Crystal & Symmetry & System & Method & Remark & Result & measured \\
\hline
MgHfBr6 & R3 & (11-26) surface & r2SCAN+U & - & surface energy per unit area 0.14 J m⁻² & - \\
Li$_{4}$Ge$_{3}$SiO$_{10}$ & #1 & - & Boltzmann equation in r2SCAN & - & Wigner coherence term as a fraction of the total lattice thermal conductivity at room temperature (r2SCAN, Boltzmann transport) 3.13 %; lattice thermal conductivity anisotropy ratio κ$_{max}$/κ$_{min}$ at room temperature (BTE, r2SCAN) 1.43; κ$_{lat}$ along the lowest-conductivity axis (T = 300 K, BTE, r²SCAN) 7.93 W/(m·K); mean relative phonon linewidth at room temperature (BTE, r2SCAN) 1.52 %; average lattice thermal conductivity at room temperature (r2SCAN) 9.4 W/(m·K) & - \\
Sc$_{8}$C$_{3}$OS$_{4}$ & #166 & - & GGA-PBEsol & - & shear modulus 98 GPa; Young modulus 237 GPa & - \\
CrVO4-type VPO$_{4}$ & - & - & r2SCAN+U & - & calculated E$_{g}$^dir 1.52 eV & - \\
CaHoV$_{2}$O$_{6}$ & #7 & - & r2SCAN+U & - & formation energy from the elements -3.14 eV per atom & - \\
BeHgSi$_{2}$P$_{4}$ & #82 & - & r2SCANh & - & total (electronic + ionic) dielectric constant 11.7 & - \\
Ag$_{2}$FeGeSe$_{4}$ & #31 & - & r²SCAN & - & formation energy from the elements -0.27 eV per atom & Ag2FeGeSe4 (phase not stated): formation enthalpy = -228.7 kJ/mol (298 K, first of two phase regions, EMF of galvanic cells) \\
Sm$_{2}$(CN$_{2}$)$_{3}$ & #12 & - & HSE & 4f levels left out & calculated E$_{g}$ 3.57 eV & - \\
Ho$_{6}$BiO$_{12}$ & #148 & - & r²SCAN & - & formation energy from the elements -3.29 eV per atom & - \\
AgMnInTe3 & I-42d & (102) surface & r²SCAN & may be polar & surface energy per unit area 0.49 J m⁻² & - \\
Mg$_{2}$HgZnS$_{4}$ & #121 & - & Boltzmann equation in r2SCAN+rVV10 & - & Wigner coherence term as a fraction of the total lattice thermal conductivity at room temperature (r2SCAN, Boltzmann transport) 4.16 %; lattice thermal conductivity anisotropy ratio κ$_{max}$/κ$_{min}$ at room temperature (BTE, r2SCAN) 1.49; κ$_{lat}$ along the lowest-conductivity axis (T = 300 K, BTE, r²SCAN) 2.73 W/(m·K); mean relative phonon linewidth at room temperature (BTE, r2SCAN) 1.98 %; average lattice thermal conductivity at room temperature (r2SCAN+rVV10) 3.62 W/(m·K) & - \\
MgCdZn$_{2}$S$_{4}$(100) surface & #7 & - & r²SCAN & - & surface energy per unit area 0.51 J m⁻² & - \\
orthorhombic-I HfO2 & Pbca & - & HSE06+D3 & - & calculated E$_{g}$ 6.05 eV & HfO2 (monoclinic, P21/c): band gap = 6.0 eV (approximate) \\
CaY & R-3m & - & r²SCAN & - & electrical resistivity of a square nanowire 8 nm wide at room temperature (r2SCAN, with any SOC correction) 111.5 μΩ cm; electron mean free time in the Drude model at room temperature 11.8 fs; phonon-limited resistivity at 77 K from the Ziman formula (r2SCAN, including any spin-orbit correction) 19.23 μΩ cm; r2SCAN plasma frequency 2.07 eV; temperature coefficient of the phonon-limited resistivity at room temperature (r2SCAN, with any spin-orbit correction) 0.346 % per K; r2SCAN electrical resistivity anisotropy ratio (max/min, including any SOC correction) 2.28 & - \\
rhombohedral Al$_{4}$C$_{3}$ & #166 & - & r2SCAN+rVV10 & - & total magnetic moment per atom 0.00 μ_B/atom & - \\
ZnBe2Te3 & Cc & - & HSE & - & volume per atom 24.4 A^3/atom & - \\